DFT results

Ta3AlC2 MAX phase
functional: PBE
density of states within about 0.4 eV of the Fermi energy: 0.195 states/eV per atom

AsAl3B2N6 (space group P3m1), pressurized to 6 GPa
functional: rev-vdW-DF2
remark: doubtful
density of states within about 0.4 eV of the Fermi energy: 0.206 states/eV per atom

ZrTa5C6 (space group P2/m)
functional: PBEsol
density of states within about 0.4 eV of the Fermi energy: 0.307 states/eV per atom

In2Al4N5P (space group P3m1)
functional: PBE
density of states within about 0.4 eV of the Fermi energy: 0.043 states/eV per atom

Y2C3 (space group I-43d), biaxially strained by +2.25% in the (001) plane, cell otherwise fixed
functional: LAK
density of states within about 0.4 eV of the Fermi energy: 0.317 states/eV per atom

Fe6Co6PtNi (space group P4mm), pressurized to 4 GPa
functional: PBE
density of states within about 0.4 eV of the Fermi energy: 0.853 states/eV per atom
spin polarization P close to the Fermi level: -58.91 %
maximum spin magnetic moment on a single atom: 2.776 Bohr magnetons

CoFe (space group P-1)
functional: PBE
density of states within about 0.4 eV of the Fermi energy: 0.885 states/eV per atom
spin polarization P close to the Fermi level: -57.66 %
maximum spin magnetic moment on a single atom: 2.588 Bohr magnetons
configurational energy (P21/m ordering taken as zero): -1.919 meV per atom
measured: CoFe (Pm-3m): ordered moment = 2.9 μB (for Fe)

Hf6C5 (space group C2/m), under biaxial strain of +2.4% in the (001) plane
functional: WC
density of states within about 0.4 eV of the Fermi energy: 0.244 states/eV per atom

HfZrTiN3 (space group C2/m), +1% biaxial strain in the (001) plane
functional: PBE
density of states within about 0.4 eV of the Fermi energy: 0.325 states/eV per atom

NbSi5C6 (space group P3m1)
functional: PBE
density of states within about 0.4 eV of the Fermi energy: 0.227 states/eV per atom

Ru4Pt2NiAl7 (space group P4mm)
functional: LDA
density of states within about 0.4 eV of the Fermi energy: 0.450 states/eV per atom

ZrSi (space group Cmcm)
functional: revTPSS
density of states within about 0.4 eV of the Fermi energy: 0.436 states/eV per atom